Calculated properties

Calculations on a neutral Hf-on-V antisite (4-fold site) in HfV6P4 (P-6m2) (33-atom cell) with PBEsol yield an average DOS within approximately ±0.4 eV of the Fermi level of 0.821 states/eV per atom.

With r2SCAN+SOC, we obtain for the tetragonal AlMo₄Nb₅ (110) surface (P4/mmm, No. 123) (thickness t = 9.1 Å) a theoretical band gap Eg of 0.00 eV.

Calculations on a Pb dopant on a Sb site (PbSb) in rhombohedral LaMg₈Sb₆ (R-3, No. 148) (substituted fraction x = 1/12) with optB86b-vdW (remark: doubtful) yield an average DOS within approximately ±0.4 eV of the Fermi level of 0.185 states/eV per atom.

With PBEsol, we obtain for tetragonal Ba₂FO₃Y (P4/nmm, No. 129) a min. optical phonon freq. at Γ (imag. as negative) of -40.28 1/cm.